Sn4HfSe10 (P-3m1, trigonal) (-4.5% uniaxial strain along [1-100]) was studied in HSE06+D3, where its mean transverse strain equals 1.145 %. Within r2SCAN, AlB2-type hafnium diboride (P6/mmm, hexagonal) (+1% uniaxial strain along [1-100]) is found to have a mean transverse strain of -0.148 %. SnRh2Np2 (P4/mbm, tetragonal) (+3% uniaxial strain along [001]) was studied in PBEsol, where its mean transverse strain equals -1.224 %. Co2Rh2Y4BC (I4/mmm, tetragonal) (-1% uniaxial strain along [001]) was studied in PBEsol, where its mean transverse strain equals 0.231 %.